With HSE06, we obtain for As on B's site next to As on B's site in cubic BAs (F-43m) (in its lowest form at each charge) (remark: it may have changed its form; not checked against measurements) a change in formation energy at -2% biaxial strain in the (001) plane in the most favourable orientation (charge 0) of 632 meV and a change in formation energy at +2% biaxial strain in the (001) plane in the most favourable orientation (charge 0) of -1110 meV.